Computed values

r2SCAN meta-GGA predicts that MnFeGa2 (space group P4/mmm) (remark: metallic, and in good metals electrons carry most of the heat) has a Pugh ratio (K/G) of 1.89, a longitudinal speed of sound of 5.18 km s⁻¹, a transverse sound velocity of 2.89 km s⁻¹, an average acoustic velocity of 3.22 km s⁻¹, a T_Debye of 403 K and a minimum lattice thermal conductivity of 1.1 W/mK.

r2SCAN meta-GGA predicts that pyrite-type CoTe₂ has a DOS at E_F of 0.27 per eV per atom.

r2SCAN meta-GGA gives Rh₆Ge₂Si (space group P6̄2m) an imaginary part of the interband dielectric function at 3 eV of 12 and an imaginary part of the interband dielectric function at 5 eV of 8.1.

r2SCAN+U predicts that MgTi₂(PO₄)₃ (space group R3̄c) has a stiffness matrix element C11 of 250 GPa, a stiffness matrix element C12 of 112 GPa, a stiffness matrix element C13 of 83.2 GPa, a stiffness matrix element C33 of 188 GPa, a stiffness matrix element C44 of 61.4 GPa and a stiffness matrix element C14 of -2.4 GPa.

r2SCAN+U gives Cu₃NiO₆ (space group Cmmm) a theoretical band gap of 0.00 eV.

r2SCAN meta-GGA predicts that La₃Ru₄P₄ (space group Immm) has a Bader volume averaged over La sites of 20.1 Å³, a Bader volume averaged over Ru sites of 18.4 Å³ and a Bader volume averaged over P sites of 17.6 Å³.

r2SCAN meta-GGA gives MgZr₂Au (space group P4mm) a Zr 4d contribution to N(E_F) in states per eV per Zr atom of 0.51 and an Au 5d contribution to N(E_F) in states per eV per Au atom of 0.049.

r2SCAN meta-GGA predicts that Ti3Ni2IrGa3 (space group P-62m) has a real permittivity ε′ at 633 nm of 15 and an absorptive part ε_2 of the complex permittivity for 633 nm light of 29.